r²SCAN gives Hf$_{6}$CuAl$_{2}$ [P$\bar{6}$2m] a mean atomic volume of 19.7 Å3/atom.